First-principles data

With PET-OMAD-S+D3(BJ) (machine-learned potential), we obtain for defect chalcopyrite ZnGa₂S₄ (-1% (001) biaxial strain) an E(ε) − E(0) of 0.872 meV atom⁻¹ and an average in-plane normal stress (+ tensile, − compressive) of -0.746 GPa.
With SevenNet-0 (machine-learned potential), we obtain for a 2D slab of Sb₂Se₂Te (under an in-plane biaxial strain of +1.6%) an E(ε) − E(0) of 2.730 meV atom⁻¹ and a mean in-plane 2D stress (positive = tensile) of 0.895 N/m.
With PET-OMAD-S (machine-learned potential), we obtain for a 2D slab of MoO₃ (under an in-plane biaxial strain of +1.6%) an E(ε) − E(0) of 4.211 meV atom⁻¹ and a mean in-plane 2D stress (positive = tensile) of 2.248 N/m.
With PET-OMAD-S (machine-learned potential), we obtain for TaNbVC₂ [R3m, rhombohedral] (+1.5% [0001] uniaxial strain) an E(ε) − E(0) of 2.718 meV atom⁻¹ and a σ (uniaxial, tension positive) of 4.666 GPa.
With PBE, we obtain for Si₂CN₄ [Aea2, orthorhombic] (+1% (001) biaxial strain) an E(ε) − E(0) of 3.354 meV atom⁻¹ and an average in-plane normal stress (+ tensile, − compressive) of 4.093 GPa.
With MACE-MPA-0 (machine-learned potential), we obtain for BaHf₂O₅ [C2/m, monoclinic] (+1.5% [010] uniaxial strain) an E(ε) − E(0) of 2.132 meV atom⁻¹ and a σ (uniaxial, tension positive) of 2.996 GPa.
Calculations on alpha-quartz SiO₂ [P3₂21, trigonal] (-0.8% (0001) biaxial strain) with PET-OMat-S (machine-learned potential) yield an E(ε) − E(0) of 0.506 meV atom⁻¹ and an average in-plane normal stress (+ tensile, − compressive) of -0.766 GPa.
Calculations on CuInO2 [P3m1] (+3% uniaxial strain along [0001]) with PET-OMAD-S (machine-learned potential) yield an E(ε) − E(0) of 3.101 meV atom⁻¹ and a σ (uniaxial, tension positive) of 2.429 GPa.
With PET-OMAD-S (machine-learned potential), we obtain for B₃AlP₂Sb₂ [Amm2, orthorhombic] ([100], [010] shear strain component = +1.8%) an E(ε) − E(0) of 0.715 meV atom⁻¹ and a shear stress component of 0.740 GPa.
With PET-OMat-S (machine-learned potential), we obtain for GeSiN₂O [Cm, monoclinic] (-1.5% (001) biaxial strain) an E(ε) − E(0) of 5.103 meV atom⁻¹ and an average in-plane normal stress (+ tensile, − compressive) of -4.141 GPa.
Calculations on Al₂AsP [P4̄m2, tetragonal] (under uniaxial strain of -1.5% in the [110] direction, other dimensions fixed) with PBE+D3(BJ) (remark: doubtful: it includes the strain energy of another functional's geometry) yield an E(ε) − E(0) of -3.174 meV atom⁻¹.
With SevenNet-0 (machine-learned potential), we obtain for MgCdTe2 [P3m1] (+1.5% shear strain between [1-100] and [0001]) an E(ε) − E(0) of 0.240 meV atom⁻¹ and a shear stress component of 0.145 GPa.
Calculations on ScPO₄ [I4̄, tetragonal] (+2.4% (001) biaxial strain) with PBE yield an E(ε) − E(0) of 4.036 meV atom⁻¹ and an average in-plane normal stress (+ tensile, − compressive) of 1.265 GPa.
With PBEsol, we obtain for MgZn₂O₃ [P6₃mc, hexagonal] (+0.8% [11̄00] uniaxial strain) an E(ε) − E(0) of 0.262 meV atom⁻¹ and a σ (uniaxial, tension positive) of 0.965 GPa.
Calculations on wurtzite GaAs [P63mc] (+1.2% uniaxial strain along [0001]) with MS2 yield an E(ε) − E(0) of 1.495 meV atom⁻¹ and a σ (uniaxial, tension positive) of 1.752 GPa.
Calculations on a 2D slab of InSe (under an in-plane biaxial strain of +1.2%) with SevenNet-0 (machine-learned potential) yield an E(ε) − E(0) of 1.756 meV atom⁻¹ and a mean in-plane 2D stress (positive = tensile) of 0.657 N/m.
With CHGNet 0.3.0 (machine-learned potential), we obtain for BaPbTiSnO₆ [P4₂/mmc, tetragonal] (-1.6% [001] uniaxial strain) an E(ε) − E(0) of 1.826 meV atom⁻¹ and a σ (uniaxial, tension positive) of -2.720 GPa.
Calculations on MnCo7 [P4/mmm] (+2.4% biaxial strain in the (001) plane) with PBEsol (remark: doubtful) yield an E(ε) − E(0) of 10.29 meV atom⁻¹.
Calculations on InGaP₂ [R3m, rhombohedral] (+2% (0001) biaxial strain) with GFN1-xTB (tight binding) yield an E(ε) − E(0) of 7.678 meV atom⁻¹ and an average in-plane normal stress (+ tensile, − compressive) of 2.499 GPa.
With PW91, we obtain for W₂MoO₉ [Cmmm, orthorhombic] (-0.8% (001) biaxial strain) an E(ε) − E(0) of 2.731 meV atom⁻¹ and an average in-plane normal stress (+ tensile, − compressive) of -3.640 GPa.
Calculations on TaWSe₄ [C2/m, monoclinic] (+1.5% (100) biaxial strain) with PBE+D3(BJ) yield an E(ε) − E(0) of 5.793 meV atom⁻¹ and an average in-plane normal stress (+ tensile, − compressive) of 3.015 GPa.
Calculations on wurtzite AlAs [P63mc] (-3% biaxial strain in the (0001) plane) with PBE+D2 yield an E(ε) − E(0) of 21.90 meV atom⁻¹ and an average in-plane normal stress (+ tensile, − compressive) of -5.409 GPa.
Calculations on ScIn3O6 [R3] (-1.5% biaxial strain in the (0001) plane) with PET-OMat-S (machine-learned potential) yield an E(ε) − E(0) of 5.379 meV atom⁻¹ and an average in-plane normal stress (+ tensile, − compressive) of -4.471 GPa.
Calculations on LaAsP₂ [C2/m, monoclinic] (-1.5% (010) biaxial strain) with PET-OMat-S (machine-learned potential) yield an E(ε) − E(0) of 3.599 meV atom⁻¹ and an average in-plane normal stress (+ tensile, − compressive) of -1.804 GPa.
Calculations on PtNiCu₂Al₄ [Pmm2, orthorhombic] ([001], [010] shear strain component = +2.25%) with PET-OMat-S (machine-learned potential) yield an E(ε) − E(0) of 0.522 meV atom⁻¹ and a shear stress component of 0.576 GPa.
Calculations on BaSb2 [P21/m] (+2.4% uniaxial strain along [001], other dimensions held) with PET-MAD-S 1.6 (machine-learned potential) (remark: doubtful: it relaxed to a cell whose proportions differ from the given one's by over 8%) yield an E(ε) − E(0) of 2.395 meV atom⁻¹ and a σ (uniaxial, tension positive) of 0.865 GPa.
Calculations on Na₂ZnSi₂O₆ [Fdd2, orthorhombic] (+0.75% [010] uniaxial strain) with PBE yield an E(ε) − E(0) of 0.142 meV atom⁻¹ and a σ (uniaxial, tension positive) of 0.558 GPa.
Calculations on TaNb₃C₃ [R3m, rhombohedral] (+0.5% (0001) biaxial strain) with MACE-MPA-0 (machine-learned potential) yield an E(ε) − E(0) of 0.979 meV atom⁻¹ and an average in-plane normal stress (+ tensile, − compressive) of 2.487 GPa.
Calculations on Al₄P₂AsSb [Pmm2, orthorhombic] (-2% [010] uniaxial strain) with SevenNet-l3i5 (machine-learned potential) yield an E(ε) − E(0) of 2.604 meV atom⁻¹ and a σ (uniaxial, tension positive) of -1.755 GPa.
With LDA, we obtain for MgBi [P6̄m2, hexagonal] (+2% (0001) biaxial strain) (remark: doubtful) an E(ε) − E(0) of 0.792 meV atom⁻¹.
Calculations on beta-Ta [P4₂/mnm, tetragonal] (-3% [001] uniaxial strain) with spline MEAM (force field) yield an E(ε) − E(0) of 11.24 meV atom⁻¹ and a σ (uniaxial, tension positive) of -6.611 GPa.
With PBE+D3(BJ), we obtain for Mo2S3Se [R3m] (-2% biaxial strain in the (0001) plane) an E(ε) − E(0) of 12.41 meV atom⁻¹ and an average in-plane normal stress (+ tensile, − compressive) of -5.643 GPa.